First-principles data

Calculations on the Σ93 (825)[11-2] symmetric tilt grain boundary in fcc Ir with r2SCAN yield a distance from the centre of the largest interstitial void to the nearest atomic nucleus of 2.33 Å. Calculations on the gas-phase reaction SnCl2(OiPr)2 → SnCl2(OiPr) + OiPr with a collision-limit estimate on ωB97M-V//PBE0-D3(BJ) (remark: not checked against measurements) yield a common logarithm of an upper bound on the high-pressure-limit rate constant in s⁻¹ at 200 °C of -13.5, a common logarithm of an upper bound on the high-pressure-limit rate constant in s⁻¹ at 300 °C of -7.5 and a common logarithm of an upper bound on the high-pressure-limit rate constant in s⁻¹ at 400 °C of -3.2. With B3LYP-D4/C-PCM with no outer waters, we obtain for [Ga(C4H4O4)(H2O)5]⁺(aq) (octahedral, singlet, ligand bound by 1 carboxyl O; ligand, in any protonation state: succinate) an oxygen–hydrogen bond length for the most positive hydrogen of 0.974 Å, a vibrational zero-point energy of 552.5 kJ mol⁻¹ and a gallium coordination number (CN) of 6. With harmonic transition-state theory on r2SCAN+rVV10//rev-vdW-DF2, we obtain for SiI2(ads) → SiI(ads) + I(ads) on TiSi2(111) (C54 phase, Si termination, Si precoverage 17.6 nm⁻²) (1.36 nm² cell) (remark: the same calculation in rev-vdW-DF2 missed its lab check on clean surfaces' barriers; the layer has a lower arrangement that the search missed; the surface itself rearranges; the layer rearranges into a lower form than its reference; the search may have missed a lower arrangement of the layer) a log₁₀ of the surface reaction probability per collision from the gas phase at 300 °C of 0.0. With HSE06 ΔSCF on r2SCAN+rVV10 geometries, we obtain for an O atom (in OH; bonded to H, and to Si of the surface; donating an H bond to N) of reacted atomic O (turned into OH (with H from the slab, on Si)) on β-Si3N4(0001) with 6.0 Si-H and 6.0 NH per nm² (coverage 0.67 per nm²) (remark: its lab check passed, but had no case like this; other products may be lower) an O 1s BE (vs. E_vac of the adsorbate-free surface, one-point calibration to experiment) of 536.43 eV. Calculations on the etch step (*NH)(*O)2SiF + CH3F(g) → (*O)2SiF2···*NH(CH3) (CH3F adding across the Si-N back bond; NH in place of one of the site's O neighbours) on α-cristobalite SiO2(101) with 4.9 ≡Si-OH per nm² (one OH per surface Si bearing it) (1.63 nm² cell) with HSE06-D3(BJ)//r2SCAN+rVV10 (remark: r2SCAN+rVV10 missed its lab check on barriers) yield an intrinsic activation energy (relative to the adsorbed reactant) of 2.83 eV, an energy of the transition state relative to the isolated reactants of 2.52 eV and a reverse activation energy of 2.94 eV. With transition-state theory on rev-vdW-DF2//r2SCAN+rVV10 (no better than guessing on published processes), we obtain for the initial uptake of tricarbonyl(2,3-dimethylbutadiene)ruthenium after the inhibitor aniline (100 Pa; a layer with a one-molecule gap in each cell wherever it stays) on pristine Ru(0001) compared with an amorphous Si3N4 surface carrying 4.3 NH2 and 4.3 NH groups per nm² (precursor at 10 Pa) (remark: this method missed its lab check on sticking probabilities; first steps on ideal surfaces, not a film's selectivity; one patch of a glass that a learned potential made; the slab has a lower form; this approach missed its lab check on selectivity; uptake on Ru(0001) may be too high) a lg of the substrate-to-substrate uptake rate ratio, Ru(0001) divided by Si3N4, T = 150 °C of 17.5, a lg of the substrate-to-substrate uptake rate ratio, Ru(0001) divided by Si3N4, T = 250 °C of 15.0 and a lg of the substrate-to-substrate uptake rate ratio, Ru(0001) divided by Si3N4, T = 350 °C of 13.3. Calculations on substitutional Cl on the O site in amorphous Ga-Zn-O (Ga:Zn = 2:1) (at an O site originally bonded to Ga at 1.84 Å, Ga at 1.88 Å, Zn at 1.96 Å, Fermi level at the conduction band minimum, against ½Cl2 and ½O2) with DD-PBE0 (remark: a learned potential made the glass; not checked against measurements; one site in one model; includes a lasting rearrangement of the glass) yield an energy required to form the defect in charge state -1 of 2.42 eV. With r2SCAN, we obtain for C at the coincidence interface of Cu(111) with Ru(0001) (one solute atom per 0.72 nm², matched at 13:12 surface cells, rotated by 16.1°, Ru strained by -2.7% and -2.7%) (remark: this method missed its lab check; an idealized interface, with no sites tried inside the Ru; the conductor would break within itself first) a Δ(2γ_int) per solute atom in the Rice-Wang model, solute on the Cu fracture surface (negative = embrittling) of 1.71 eV and a change in work of separation per unit area (solute on the Cu fracture surface) of 0.38 J m⁻². Calculations on a Ga atom (bonded to 4 O and 1 H; to 4 O without the defect; 1.85 Å from the defect) at interstitial H (charge -1; as H on metal; nearest metals In at 1.8 Å, Ga at 1.9 Å, In at 2.8 Å, In at 3.0 Å and In at 3.2 Å) in amorphous 3:1:1 indium-gallium-zinc oxide with r2SCAN (remark: such values missed their lab check; a learned potential made the glass; usually not the lowest form at this charge) yield a C_Q (e²qQ/h) of ⁷¹Ga of -11.2 MHz and a quadrupolar asymmetry of 0.45. Calculations on atomic N on the ferromagnetic Co(0001) surface (2.1 N atoms/nm², most stable site) with BEEF-vdW on rescaled rev-vdW-DF2 geometries (remark: the same calculation in rev-vdW-DF2 missed its lab check on pure metals) yield an adsorption energy for NH3(g) + * → N* + 3/2 H2(g) (negative if exothermic) of 0.62 eV. Calculations on the gas-phase reaction Hf(NH2)3(NMe2) → Hf(NH2)3 + NMe2 with ωB97M(2)//PBE0-D3(BJ) (remark: not checked against measurements; a structure keeps a stray imaginary mode) yield a bond dissociation energy at 298 K (as an enthalpy) of 393.9 kJ mol⁻¹. With r2SCAN, we obtain for Al migration by the vacancy mechanism in NbN in P-6m2 (on N's site, paired with a vacancy of N) (remark: not checked against measurements; an upper bound; activation energies built on it missed their lab check) a migration energy in the (001) plane of 3.47 eV, an upper bound on the barrier to 3D long-range migration, Em of 5.35 eV and a highest saddle-point energy for solute jumps, relative to the most stable solute–vacancy pair of 0.81 eV. With PBE0-D3(BJ)//ωB97X-D3(BJ), we obtain for gaseous IrH(PF3)4 (name: hydridotetrakis(trifluorophosphine)iridium) (remark: not checked against measurements) a vertical ionization potential of 9.36 eV, an adiabatic ionization energy of 8.19 eV, an adiabatic electron affinity of 0.91 eV and a vertical detachment energy of the anion of 3.87 eV. Calculations on MgBaGe in P4/nmm (r2SCAN structure) with HSE06 + Boltzmann transport with a constant relaxation time (remark: the same calculation in r2SCAN missed its lab check on Hall coefficients for a constant mean free path; its Fermi surface is small, so slight doping could change this greatly; the mean Hall coefficient's sign depends on the scattering that is assumed; so anisotropic that a polycrystal's value can lie far from the mean) yield an ordinary Hall coefficient R0 at 295 K in a weak field parallel to a (negative for electron-like carriers) of -21.3 ×10⁻¹⁰ m³/C, a low-field ordinary Hall coefficient RH at 295 K for B ∥ c of -58.1 ×10⁻¹⁰ m³/C and a direction-averaged initial slope dρ_H/dB of the ordinary Hall resistivity at 295 K (negative if electron-like) of -33.6 ×10⁻¹⁰ m³/C. Calculations on R3m-phase InGaZnO4 doped on the Zn site at Al/(Al + Zn) = 25 at.% (3.1×10²¹ Al atoms/cm³) (crystal with Ga and Zn in separate layers, periodic array of neutral dopants, at the undoped r2SCAN lattice, no spin-orbit coupling) with HSE06 on r2SCAN geometries (remark: not checked against measurements) yield a doping-induced conduction band edge shift (aligned at the host cores) of -0.354 eV, a spectral weight retained by the conduction band edge of 99 % and an Al character of the CBM of 1.6 %. Calculations on a suspended (110)-oriented film, 1.4 nm in thickness, of Ta in Im-3m (6 atomic layers) with PBEsol + non-self-consistent spin-orbit coupling on rescaled r2SCAN geometries yield a N(EF) of 1.29 states/(eV atom). Calculations on the point defect C_{i} in CaF2 in Fm-3m with HSE06 (remark: a lower state may be missing; the guest may have taken a host atom's site; this method missed its lab check) yield a maximum stable charge state of 4 e. With LAK on r2SCAN geometries, we obtain for an In atom (with a share of the trapped electrons; neighbours O at 2.14, 2.14, 2.39 and 2.46 Å; nearest metal Zn at 2.60 Å; 1.85 Å from the defect) at an O vacancy holding one H (charge -1; as H on metal; the missing O was bonded to 2 In and 2 Zn; nearest metals Zn at 1.6 Å, In at 1.9 Å, Zn at 2.3 Å, In at 2.8 Å and Zn at 3.5 Å) in amorphous 1:1:2 indium-gallium-zinc oxide (remark: such values missed their lab check, which had only other elements; a learned potential made the glass; metals trap two of the electrons, and in HSE06 such forms are almost never as stable as charge +1) an indium-115 quadrupolar coupling C_Q of -379 MHz and a quadrupolar asymmetry of 0.84. With CCSD(T)//ωB97X-D3(BJ), we obtain for the gas-phase dissociative electron attachment e⁻ + Hf(NMe2)(OMe) → Hf(OMe) + NMe2⁻ (remark: not checked against measurements) a thermodynamic energy threshold E_thr at 0 K of 3.45 eV. With r2SCAN + transition-state theory with a kT/h prefactor, we obtain for O vacancy near the amorphous Al2O3/amorphous InGaZnO4 interface (0.7 Å into the amorphous InGaZnO4 from interface 2, total charge +2, reaction: H in the O vacancy + H on a nearby anion → the vacancy + H2) (remark: one path at one site in one model; may include a change elsewhere in the stack; not checked against measurements) a log10 of the ZPE-corrected forward rate constant in s⁻¹ at 125 °C of 1.4, a log10 of the ZPE-corrected forward rate constant in s⁻¹ at 400 °C of 6.3, a log10 of the backward rate constant in s⁻¹, including ZPE correction, at 125 °C of 10.7 and a log10 of the backward rate constant in s⁻¹, including ZPE correction, at 400 °C of 11.8. With HSE06 ΔSCF on r2SCAN geometries, we obtain for an O atom (neighbours Ga at 1.89 Å (which has 4 O), Zn at 1.89 Å (3 O), Zn at 2.01 Å (4 O), Zn at 2.06 Å (4 O)) in amorphous Ga-Zn oxide (Ga:Zn = 1:5) (defect-free, quenched sample 2) (remark: not checked against measurements; a learned potential made the glass) a XPS chemical shift ΔEb of the O 1s level relative to its mean in the defect-free film of 0.71 eV. Calculations on gaseous SiCp (name: (cyclopentadienyl)silicon) with ωB97X-D3(BJ) yield a Hirshfeld charge of the silicon atom of 0.08 e, a Hirshfeld charge of the cyclopentadienyl ligand of -0.08 e, a Hirshfeld Nα − Nβ for the Si atom of 0.69 and a Hirshfeld spin population ρs(Cp) of 0.32. With r2SCAN, we obtain for interfacial Co in the Rh(111)/Ti-TiN(111) coincidence interface (Ti-terminated TiN) (substituting on the most compressed Rh site, one solute atom per 1.00 nm², matched at 16:13 surface cells, rotated by 13.9°, TiN strained by -0.4% and -0.4%) (remark: not checked against measurements; an idealized interface, with no sites tried inside the TiN) an energy of the segregated solute minus that of the solute on a substitutional site in bulk Rh of -0.02 eV.